With r2SCAN meta-GGA, we obtain for Mn substituting for Si at the coincidence interface of B20 CoSi(001) with O-terminated α-quartz SiO2(0001) (one solute atom per 1.54 nm², matched at 8:7 surface cells, rotated by 0°, SiO2 strained by 2.9% and 1.8%) (remark: this method missed its lab check; an idealized interface, with no sites tried inside the SiO2; the partner has distorted; r2SCAN probably overstates its magnetism; the host has moments that may be an artifact; the interface was relaxed in a higher electronic state; the fracture surfaces are metastable; the conductor would break within itself first; the bare oxygen-rich face may have a lower form) a Rice-Wang embrittlement energy per solute atom, signed negative for embrittlers and positive for cohesion enhancers, solute ending up on the CoSi fracture surface of 0.41 eV and a solute effect on work of separation, ΔW<sub>sep</sub> per unit area, solute on the CoSi cleavage surface of 0.04 J/m2.